We ran DFT (PBEsol) on Pd2Cu in No. 194 and found that its room-temperature resistivity is 6.1 micro-ohm cm.

We ran DFT (r2SCAN) on SrRu2Ga3 in No. 191 (at the lattice parameters of CaRu2Ga3) and found that its room-temperature resistivity is 39.0 micro-ohm cm.

When LaAgAl6 in No. 123 (at the lattice parameters of SrAgAl6) is calculated with DFT (PBEsol), the room-temperature resistivity is 35.7 micro-ohm cm.

We ran DFT (PBEsol) on Cu2InSb2 in No. 164 and found that its room-temperature resistivity is 14.5 micro-ohm cm.

When WNi3Cu2 in No. 123 is calculated with DFT (PBEsol), the room-temperature resistivity is 13.4 micro-ohm cm.

We ran DFT (r2SCAN) on RhIr2Al4 in R-3m and found that its room-temperature resistivity is 13.2 micro-ohm cm.

We ran DFT (PBEsol) on Nb3Ag2 in I4/mmm and found that its room-temperature resistivity is 21.7 micro-ohm cm.

We ran DFT (r2SCAN) on Ti2PdN in No. 160 and found that its room-temperature resistivity is 57.2 micro-ohm cm.

We ran DFT (PBEsol) on NbAl in No. 65 and found that its room-temperature resistivity is 10.5 micro-ohm cm.

We ran DFT (PBEsol) on fcc elemental silver (+2% uniaxial strain parallel to [110]) and found that its room-temperature resistivity is 1.7 micro-ohm cm. In experiments on unstrained Ag (Fm-3m), the resistivity is 1.6 μΩ cm (300 K).

When Lu2Ga in No. 139 (at the lattice parameters of Y2Ga) is calculated with DFT (r2SCAN), the room-temperature resistivity is 40.2 micro-ohm cm.

When RhAuCu4 in No. 216 is calculated with DFT (r2SCAN), the room-temperature resistivity is 7.0 micro-ohm cm.

When TaNb2CN2 in No. 38 is calculated with DFT (r2SCAN), the room-temperature resistivity is 26.8 micro-ohm cm.

We ran DFT (r2SCAN) on HfTi3Pd2 in P4mm and found that its room-temperature resistivity is 21.8 micro-ohm cm.

We ran DFT (r2SCAN) on Sc4PdAg3 in No. 123 and found that its room-temperature resistivity is 20.5 micro-ohm cm.

When MoAgNi2 in No. 25 (at the lattice parameters of MoRuNi2) is calculated with DFT (PBEsol), the room-temperature resistivity is 51.1 micro-ohm cm.